Simulation summary

compound & symmetry & system & functional & remark & highest-frequency Γ mode without LO–TO splitting [cm-1] & experiment \\
\hline
tetragonal ordered Mg0.2Hg0.8S0.2Te0.8 & I-4m2, No. 119 & P = 1.5 GPa & DFT-r2SCAN & without LO-TO splitting & 280 & - \\
VTaP2 & P-3m1 & - & PET-OMat-S (machine-learned potential) & without LO-TO splitting & 469 & - \\
scheelite CaWO4 & - & [001], [110] shear strain component = +0.75% & DFT-r2SCAN & without LO-TO splitting & 925 & unstrained CaWO4 (scheelite, I41/a): highest zone-centre phonon 912 cm⁻¹ (single crystal, Raman, Ag mode) \\
hexagonal Ti4ZnInO2 & P-6m2, No. 187 & +2.4% (10-10) biaxial strain & DFT-r2SCAN & without LO-TO splitting & 476 & - \\
TiAu5 & Cmmm & at 20 GPa & DFT-PBEsol & without LO-TO splitting & 252 & - \\
tetragonal NbZn2Ga & P4/mmm, No. 123 & -0.75% [100] uniaxial strain & PET-OMat-S (machine-learned potential) & without LO-TO splitting & 240 & - \\
solid hydrogen peroxide (HO) & P41212, No. 92 & P = 4 GPa & vdW-DF-cx & without LO-TO splitting & 2721 & - \\
rhombohedral ordered Mg0.25Cd0.5Zn0.25Te & R3m, No. 160 & - & DFT-r2SCAN & without LO-TO splitting & 268 & - \\
cubic MgHfRuRh & F-43m, No. 216 & - & DFT-HSE06 & without LO-TO splitting & 305 & - \\
InAl2PSb2 & P3m1 & - & DFT-PBEsol & without LO-TO splitting & 337 & - \\
monoclinic NbW4Mo & C2/m, No. 12 & -1.5% [010] uniaxial strain & DFT-PBEsol & without LO-TO splitting & 271 & - \\
tetragonal TiTaSi & P4/nmm, No. 129 & - & DFT-HSE06 & without LO-TO splitting & 398 & - \\
IrIn6 & P4/mmm & -3% biaxial strain in the (001) plane & PET-OMAD-S (machine-learned potential) & without LO-TO splitting & 176 & - \\
orthorhombic Co4CuAgAl2 & Cmmm, No. 65 & +3% (001) biaxial strain & DFT-PBEsol & without LO-TO splitting & 352 & - \\
Sr2Si3GeO10 & P-1 & - & rigid-ion Morse (force field) & without LO-TO splitting & 909 & - \\
trigonal TiPt2Se4Te2 & P-3m1, No. 164 & uniaxial [11-20] strain of +2%, laterally clamped & rVV10 & without LO-TO splitting & 240 & - \\
trigonal NbMoSSe3 & P3m1, No. 156 & - & rVV10 & without LO-TO splitting & 392 & - \\
trigonal Cd2Al2S2Se3 & P-3m1, No. 164 & - & PBEsol+D3(BJ) & without LO-TO splitting & 563 & - \\
orthorhombic W3Rh5 & Amm2, No. 38 & P = 3 GPa & DFT-PBEsol & without LO-TO splitting & 254 & - \\
monoclinic ordered Sn0.5Ge0.5 & C2/m, No. 12 & P = 6 GPa & PET-OMat-S (machine-learned potential) & without LO-TO splitting & 289 & - \\
hexagonal YRh3Ga2 & P6/mmm, No. 191 & - & DFT-HSE06 & without LO-TO splitting & 304 & - \\
trigonal Be3Zn3Se5Te & P3m1, No. 156 & - & DFT-PBEsol & without LO-TO splitting & 538 & - \\
tetragonal ordered KLiSe0.5Te0.5 & P4mm, No. 99 & +1.2% [110] uniaxial strain & DFT-PBEsol & without LO-TO splitting & 348 & - \\
In7AlSb8 & R3m & - & DFT-r2SCAN & without LO-TO splitting & 311 & - \\
monoclinic ordered LiHgTe0.5Se0.5 & C2/m, No. 12 & - & PET-MAD-S 1.6 (machine-learned potential) & without LO-TO splitting & 386 & - \\
hcp Ru & P63/mmc & +1.5% uniaxial strain along [0001] & MACE-MPA-0 (machine-learned potential) & without LO-TO splitting & 177 & - \\
hexagonal Ti2InP & P63/mmc, No. 194 & - & DFT-PBEsol & without LO-TO splitting & 441 & - \\
triclinic Sn3As2SeS5 & P1, No. 1 & -1% (010) biaxial strain & DFT-PBEsol & without LO-TO splitting & 343 & - \\
BaTiN2 & P4/nmm & - & DFT-r2SCAN & without LO-TO splitting & 801 & - \\
Al4PAs3 & Amm2 & - & DFT-PBEsol & without LO-TO splitting & 400 & - \\
monoclinic ordered Cd0.25Hg0.25Zn0.5Te & Cm, No. 8 & uniaxial [100] strain of +2%, laterally clamped & DFT-r2SCAN & without LO-TO splitting & 167 & - \\
A15 Cr3Si & - & -1.2% (001) biaxial strain & DFT-HSE06 & without LO-TO splitting & 462 & - \\